Computed values

[PW91] C (carbon), nanosheet: work function Φ = 4.49 eV
[PBEsol] HfTaSe4, sheet, -1% uniaxial strain in its plane, at right angles to a shortest lattice vector: work function Φ = 4.91 eV
[PBEsol] ZrTiSe4, sheet, +1% biaxial strain in its plane (remark: doubtful: the k-mesh, or the interpolation on it, may be too coarse): work function Φ = 5.31 eV
[PBEsol] Sc4COCl4, nanosheet: work function Φ = 4.35 eV
[HSEsol] TiSeTe, nanosheet (remark: doubtful: this k-mesh is coarse for a metal): work function Φ = 4.80 eV
[r²SCAN] ZrSnSe4, nanosheet, uniaxial ΔL/L_0 = +1% along the in-plane direction orthogonal to a shortest lattice vector: work function Φ = 6.07 eV
[r²SCAN] MoSSe, sheet (remark: doubtful): work function Φ = 4.48 eV
[r²SCAN] NbWS2Se2, sheet (remark: doubtful): work function Φ = 5.92 eV